{"compound": "SnS (tin monosulfide)", "space_group": "C2/m, No. 12", "method": "HSE06+D3", "formation energy [eV per atom]": -0.52, "expt.": "SnS (Pnma): formation enthalpy -100.42 kJ/mol, or -0.52039 eV/atom (298 K)"}
{"compound": "MgGeAs", "space_group": "Imm2, No. 44", "method": "PBEsol", "formation energy [eV per atom]": -0.12}
{"compound": "CaNbO2N", "space_group": "Cc", "method": "r2SCAN+rVV10", "formation energy [eV per atom]": -2.59}
{"compound": "TbH4", "space_group": "I4/mmm", "method": "r2SCAN", "formation energy [eV per atom]": -0.20}
{"compound": "Sr4Re7O28Cl", "space_group": "P1, No. 1", "method": "r2SCAN", "formation energy [eV per atom]": -2.20}
{"compound": "Heusler LiPd2Ga", "method": "r2SCAN", "formation energy [eV per atom]": -0.70}
{"compound": "LiRuSi", "space_group": "P4/nmm, No. 129", "method": "r2SCAN", "formation energy [eV per atom]": -0.41}
{"compound": "Pd3HgTl2", "space_group": "P6/mmm", "method": "r2SCAN", "formation energy [eV per atom]": -0.24}